DFT results

- MgZnO2 (R-3m, #166): PBE static k value 18
- InAl2Sb3 (P1): r2SCAN+D3(BJ)-ATM volume 31 Å^3/atom
- 21R-silicon carbide (R3m, #160), +3% [1-100] uniaxial strain: GFN1-xTB (tight binding) harmonic mean of the directional hole effective masses 0.851 m0; vs measured: SiC (6H, P63mc): hole mass = 1 m_e (p-type, Hall measurements)
- WMoAl10 (P312): PET-MAD-S 1.6 (machine-learned potential) modulus of rigidity (Hill average) 88.42 GPa, polycrystalline Young's modulus (Hill) 215.4 GPa, C11 235.9 GPa, C12 79.42 GPa, C13 61.59 GPa, C33 270.8 GPa